Computed values

## rutile TiO2, substitutional osmium impurity at the titanium site, charge +1, spin 3/2, about D2h symmetry, nucleus: Ti with 6 O at 1.89 to 2.01 Å, 3.02 Å from the atom with the most spin, mean of 2 alike
HSE06 results
remark: hardly checked against measurements for such a metal
A_iso(⁴⁷Ti): -3.50 MHz
A_dip(⁴⁷Ti) (A∥ = A_iso + 2A_dip): -0.37 MHz

## cubic GaAs, vacant gallium site next to a substitutional tellurium impurity at the arsenic site, charge -1, spin 1/2, about Cs symmetry, nucleus: Ga with 4 As at 2.45 to 2.47 Å, 2.45 Å from the atom with the most spin
HSE06 results
remark: sensitive to the k-mesh; the isotropic part lacks core polarization
⁶⁹Ga isotropic hyperfine coupling: -47.9 MHz
⁶⁹Ga anisotropic hyperfine parameter b (A∥ = a + 2b): 3.00 MHz

## an O vacancy with added H near the interface of amorphous La2O3 on amorphous SiO2, 2.4 Å into the amorphous La2O3 from interface 1
HSE06 results
remark: one site in one model; a lower structure may be missing; the passivant doesn't stay bonded at the defect; an unsure charge correction; its depth differs with its charge; includes a wider rearrangement of the stack; not checked against measurements
binding energy of H relative to interstitial H at 5.5 Å into the amorphous La2O3, positive for bound, EF at the a-La2O3 midgap: 0.23 eV

## amorphous indium zinc oxide with an atomic In:Zn ratio of 2:1, O atom (bonded to 2 In and 2 Zn at 1.97 to 2.23 Å), defect-free quenched configuration #7
LAK on r2SCAN geometries results
remark: such values missed their lab check; a learned potential made the glass
NQCC C_Q for ¹⁷O: 2.37 MHz

## Mo((CH3)3CN)2Cl2* → Mo((CH3)3CN)Cl2* + (CH3)3CN* over Mo(110) at 6.8 preadsorbed Cl per nm², simulation cell of 1.75 nm² in the surface plane
harmonic transition-state theory on rev-vdW-DF2 results
remark: this method missed its lab check on clean surfaces' barriers; may be too fast, as any rise to the separated fragments isn't counted
log10(reaction probability per collision from the gas) at 300 °C, site blocking by the layer ignored: 0.0

## 4H polytype of SiC (P6₃mc) in which cadmium occupies 1.56% of the carbon sites (7.6×10²⁰ dopants per cm³), periodic supercell, dopant charge state q = 0, h site next to 4 Si, undoped r2SCAN cell parameters, site point group 3m, SOC not included
LAK on r2SCAN geometries results
remark: not checked against measurements
Cd character at the bottom of the conduction band: 3.3 %
minority-spin CBM minus majority-spin CBM: 0.041 eV

## HfO2(-111) (monoclinic, hydroxylated, terminal OH 2.3/nm², bridging OH 2.3/nm²), band of the bend of OH bonded to two Hf (the 2nd highest in wavenumber of 3 such; one mode per cell) at the reacting site after the step O-H* + Si2Cl6 → O-Si(SiCl3)Cl2* + HCl (SiCl3 = trichlorosilyl), lateral cell size 1.3 nm²
PBEsol results
remark: not checked against measurements; the product may have lower forms
surface-normal component of the infrared intensity per cell: 0.3 km/mol

## aqueous [Hf(C7H3NO4)(OH)2(H2O)2], pentagonal bipyramidal, singlet, ligand bound by 2 carboxyl O and 1 ring N; ligand, in any protonation state: dipicolinate
B3LYP-D4/C-PCM with no outer waters results
maximum harmonic vibrational wavenumber: 3840 cm^-1

## C interstitial near the polar-face interfaces of SiO2 on 4H-SiC, model 3, 1.9 Å into the 4H-SiC from interface 1, the Si face, (0001), of 4H-SiC against SiO2, bonded to 1 C + 2 Si at charge +2, bonded to 4 Si at charge -2, Fermi level at the VBM of 4H-SiC, against graphite
HSE06 results
remark: one site in one model; the defect moves or rebonds away from this site; its depth differs with its charge; not checked against measurements
formation energy of the defect with charge q = -1: 7.78 eV
formation energy of the defect with charge q = -2: 10.75 eV

## α-quartz SiO2, interstitial potassium next to a substitutional gallium impurity at the silicon site, charge +1, spin 1/2, about C1 symmetry, nucleus: K with 8 O at 2.42 to 3.07 Å, part of the defect, 3.27 Å from the atom with the most spin
HSE06 results
remark: HSE06, which gave the structure, may spread the hole too far
e²qQ/h of ³⁹K: -5.58 MHz
ηQ: 0.33
net unpaired spin inside the atomic Voronoi polyhedron: -0.001 electrons

## LiNbO3-type LiTaO3, substitutional lead impurity at the tantalum site, under the most favourable growth conditions for the dopant, Δμ_Pb = -1.54 eV and Δμ_Ta = -8.51 eV relative to the elemental phases
r2SCAN with HSE06 band edges results
remark: not checked against measurements
formation energy E_f of the defect with charge +3 for a Fermi level at the top of the valence band: -0.32 eV
formation energy E_f of the defect with charge +1 for a Fermi level at the top of the valence band: 1.98 eV
formation energy E_f of the defect with charge -1 for a Fermi level at the top of the valence band: 4.18 eV
formation energy E_f of the defect with charge -2 for a Fermi level at the top of the valence band: 8.21 eV
formation energy E_f of the defect with charge -3 for a Fermi level at the top of the valence band: 11.74 eV
defect formation energy with EF halfway between the VBM and CBM: 1.46 eV

## monoclinic ZrO2, substitutional cobalt impurity at the zirconium site, charge +1, spin 2, about C1 symmetry, nucleus: O with 1 Co at 2.02 Å and 3 Zr at 2.17 to 2.51 Å, 2.02 Å from the atom with the most spin
PBEsol on HSE06 geometries results
remark: a lower, rearranged state exists; the ground state is unsure; another electronic state than HSE06's
isotropic ¹⁷O HFCC: -4.33 MHz
¹⁷O anisotropic hfi parameter (A∥ − a)/2: -1.92 MHz
¹⁷O quadrupole coupling constant: -3.99 MHz
net unpaired spin inside the atomic Voronoi polyhedron: 0.060 electrons

## one H atom on a free-standing h-BN sheet, one layer thick, with a Stone–Wales bond-rotation defect, at the top of the barrier to passing through, sides of the relaxed defect inequivalent, one called upper
r2SCAN+rVV10 results
remark: the atom heals the defect
frozen-sheet ν̃_harm of the highest guest mode: 2851 cm^-1
ω_harm of the guest (2nd highest mode, fixed sheet): 1703 cm^-1
3rd highest normal-mode wavenumber of the guest with the substrate frozen, imaginary modes negative: -853 cm^-1

## alpha-Al2O3 (R-3c), Ge on Al's site next to Si on Al's site, charge +1, spin 1/2, about C1 symmetry, nucleus: O with 3 Al at 1.85 to 1.97 Å and 1 Ge at 1.94 Å, 1.94 Å from the atom with the most spin
DD-PBE0 on HSE06 geometries results
remark: this charge is never the stable one
isotropic ¹⁷O HFCC: -138 MHz
¹⁷O anisotropic hfi parameter (A∥ − a)/2: -20.0 MHz
net unpaired spin inside the atomic Voronoi polyhedron: 0.118 electrons

## trigonal LiNbO3, interstitial silver
HSE06 results
remark: the guest may have taken a host atom's site; this charge state isn't settled
d_min(Ag–O), q = +3: 2.14 Å
d_min(Ag–O), q = +2: 2.10 Å
d_min(Ag–O), q = +1: 2.19 Å
d_min(Ag–O), q = 0: 2.19 Å
d_min(Ag–O), q = -1: 2.19 Å

## Ge4SeS3 (P-1), interstitial Ti, an ordered alloy
HSE06 results
remark: a lower state may be missing; less sure for a partly filled d or f shell; a charge may not be stable; this method missed its lab check
(-1/-2) CTL above the VBM: 1.48 eV
(-1/-2) CTL below the CBM: 0.16 eV